Simulation summary

r2SCAN+rVV10 predicts that In4SbAs3 (P-43m, no. 215) (for T = 600 K) has a cubic forces at classical thermal displacements percent of harmonic of 26, a four phonon percent of heat carrying phonons scattering of 31 and a tunnelling percent of conductivity of 3.

r2SCAN+rVV10 gives Bi2InS4Cl (C2/m, no. 12) (for T = 300 K) a cubic forces at classical thermal displacements percent of harmonic of 17, a four phonon percent of heat carrying phonons scattering of 16 and a tunnelling percent of conductivity of 16.